InSbTe2 (R-3m) was studied in LMBJ, where its calculated band gap equals 0.00 eV.
As measured, Bi1 Cu1 O1 Te1 (P4/nmm) has an optical gap of 0.4 eV (optical absorption). Bi1 Cu1 O1 Te1 (P4/nmm, tetragonal) was studied in LDA, where its calculated band gap equals 0.00 eV.
Within r2SCAN, PtTaNbTe6 (Cm) (+3% biaxial strain in the (001) plane) is found to have a calculated band gap of 0.00 eV.
Within PBEsol, tetrachlorosilane (I-43m, cubic) (cell parameters taken from SiBr4) is found to have a calculated band gap of 5.74 eV.
S2 Sc2 Te1 (Immm, orthorhombic) ((001)-plane biaxial strain: -1.5%) was studied in r2SCAN, where its calculated band gap equals 1.04 eV.
Within LDA (VWN), Te2O3F2 (P-1) (+3.6% uniaxial strain along [100]) is found to have a calculated band gap of 3.38 eV.
Ba2 La1 O6 Ru1 (R-3, rhombohedral) (+3% [0001] uniaxial strain) was studied in GW (G0W0 from r²SCAN), where its calculated band gap equals 1.87 eV.
Within rSCAN, Nb2 Os3 Sn2 (R3m, rhombohedral) (-3% [0001] uniaxial strain) (remark: doubtful: the gap is so narrow that the bands may be crossed or inverted) is found to have a calculated band gap of 0.05 eV.
C27H22N2O (P-1, triclinic) (external pressure of 2 GPa) was studied in HSE06+D3(BJ), where its calculated band gap equals 2.52 eV.
Ag1 S4 Zn2 (Fd-3m, cubic) was studied in TM, where its calculated band gap equals 0.00 eV.
Ni2In-type Cu2In was studied in PBEsol, where its calculated band gap equals 0.00 eV.
Within HSE12, C1 Ga1 V2 (P6_3/mmc, hexagonal) ((0001)-plane biaxial strain: -1%) is found to have a calculated band gap of 0.00 eV.
Within DSH, C14H12N2Se4 (P-1, triclinic) (external pressure of 2 GPa) is found to have a calculated band gap of 1.60 eV.
Al5 As3 Se3 (Pmm2, orthorhombic) was studied in r2SCAN, where its calculated band gap equals 1.66 eV.
Mo1 S1 Se3 Te2 W2 (P1, triclinic) (46% unlike-species pairs, P1 ordering) was studied in HSE06+D3, where its calculated band gap equals 1.36 eV.
Ge1 O6 Pb1 Ti2 (Fm-3m, cubic) (external pressure of 8 GPa) was studied in evGW@r²SCAN, where its calculated band gap equals 3.44 eV.